DFT results

- AlBP2 (space group R3m), at 4.5 GPa: PBE+D3(BJ) calculated minimum direct band gap 1.601 eV
- tetragonal ordered Mg₀.₂Hg₀.₈S (space group I-4): r2SCAN calculated minimum direct band gap 0.565 eV
- SbI₃ (antimony triiodide), freestanding sheet: GLLB-SC calculated minimum direct band gap 3.624 eV
- orthorhombic Cs₂Pt₃S₂Se₂ (space group Fmm2), uniaxial [100] strain of -3%: HSE06@PBE calculated minimum direct band gap 2.517 eV